Simulation summary

At the ωB97X-D3(BJ) level, the reactant complex of the gas-phase ligand exchange Nb((CH3)3CN)(N(CH3)2)3 + Al(CH3)2Cl → Nb((CH3)3CN)(N(CH3)2)2Cl + Al(N(CH3)2)(CH3)2 (calculated as a singlet) shows a d(Nb–N) for the bond broken by the reaction of 2.21 Å, a niobium-nitrogen bond order from Mayer analysis for the bond that the reaction breaks of 0.52, a d(Al–Cl) for the bond broken by the reaction of 2.24 Å, an aluminum-chlorine bond order from Mayer analysis for the bond that the reaction breaks of 0.70, a distance between the Nb and Cl atoms that become bonded in the reaction of 2.86 Å and a Nb–Cl Mayer BO (bond made in the reaction) of 0.42.

According to ωB97X-D3(BJ), the product complex of the gas-phase ligand exchange Nb(N(CH3)2)5 + Si2H6 → NbH(N(CH3)2)4 + CH3N(CH3)SiH2SiH3 (calculated as a singlet) has a d(Nb–N) for the bond broken by the reaction of 2.57 Å, a niobium-nitrogen bond order from Mayer analysis for the bond that the reaction breaks of 0.22, a d(Si–H) for the bond broken by the reaction of 2.62 Å, a silicon-hydrogen bond order from Mayer analysis for the bond that the reaction breaks of 0.00, a distance between the Nb and H atoms that become bonded in the reaction of 1.78 Å and a Nb–H Mayer BO (bond made in the reaction) of 0.81.